## cubic ZnSe, complex formed by a H interstitial defect and a H interstitial defect (H_i–H_i), charge 0, D2d symmetry, local vibrational mode: the 3rd highest of 3, mainly a rattling of the whole H2 molecule
HSE06 at r2SCAN's lattice results
ω_harm (64-site cell, 1 k-point): 603 cm-1

## hydroxylated α-cristobalite SiO2(101) (single silanols, 4.9 OH/nm²), band of the bend of OH bonded to Si (mixed with the Si-O stretch of OH bonded to Si; motion of the slab's own bonds; 2 modes per cell) at the reacting site before the step O-H* + Mo(NtBu)2(NMe2)2 → O-Mo(NtBu)2(NMe2)* + HNMe2, lateral cell size 1.6 nm²
r2SCAN+rVV10 results
remark: such values missed their lab check in r2SCAN+rVV10
intensity-weighted band centre (harmonic): 984 cm-1